DFT results

r²SCAN+rVV10 run on Ca2CdN2 (I4/mmm) finished: magnetic moment per atom = 0.00 μ_B/atom